With r2SCAN+rVV10 with HSE06 band edges, we obtain for the Bi (01-12)/RbI (100) interface (remark: this method failed a lab check: a barrier's change between two metals on one substrate) an electron barrier of 2.45 eV and a hole barrier of 2.15 eV.
Calculations on a Ni (111) coating on scheelite-structured LiYF$_4$ (112) with r2SCAN+rVV10 with HSE06 band edges yield an electron barrier of 4.10 eV.
With r2SCAN+rVV10 with HSE06 band edges, we obtain for a Rh (001) coating on A-type sesquioxide-structured La$_2$O$_3$ (0001) an electron barrier of 2.40 eV.
Calculations on the Ag (110)/Bi$_2$TeO$_5$ (100) interface with r2SCAN+rVV10 with HSE06 band edges (remark: this method failed a lab check: a barrier's change between two metals on one substrate) yield an electron barrier of 0.576 eV and a hole barrier of 2.51 eV.
Calculations on Mo$_3$Si/GaAs (100) with r2SCAN with HSE06 band edges (remark: this method failed a lab check: a barrier's change between two contacts on one III–V crystal; this method failed a lab check: a barrier's change between two nitrides or other such compounds on Si or Ge) yield an electron barrier of 0.622 eV and a hole barrier of 0.603 eV.
With r2SCAN+rVV10 with HSE06 band edges, we obtain for the Cu (100)/CdP$_2$ (010) interface, fit 3 (remark: this method failed a lab check: a barrier's change between two metals on one substrate) an electron barrier of 1.35 eV and a hole barrier of 0.765 eV. Experimentally, Cu on CdP2 has a Schottky barrier for electrons of 1.15 eV (single crystal, 2e+16 carriers per cm³, n-type, metal deposited in vacuum, cleaved surface).
With r2SCAN with HSE06 band edges, we obtain for Sb/Ga$_2$AsP (001) (remark: this method failed a lab check: a barrier's change between two contacts on one III–V crystal; this method failed a lab check: a barrier's change between two nitrides or other such compounds on Si or Ge) an electron barrier of 1.21 eV and a hole barrier of 0.593 eV.
With r2SCAN+rVV10 with HSE06 band edges, we obtain for the single-layer GeSe/Ru (11-20) interface (remark: the sheet didn't stay whole; this method failed a lab check: a barrier's change between two contacts, against spectra) an electron barrier of 0.873 eV and a hole barrier of 0.997 eV.